When the (100) surface of LaZn₂GaGe [Imm2] (t_film = 8.5 Å) is calculated with r2SCAN, the mean distance to the nearest neighbour is 2.680 Å, the distance between the film's outermost nuclei is 6.947 Å and the shortest distance between two atoms is 2.491 Å.